Q: What does r²SCAN+rVV10 give for rhombohedral SnGeTe₂ (R3m, No. 160)?
A: The Sn-projected ⟨ω_ph⟩ is 90 1/cm, the Ge-projected ⟨ω_ph⟩ is 117 1/cm and the Te-projected ⟨ω_ph⟩ is 91 1/cm.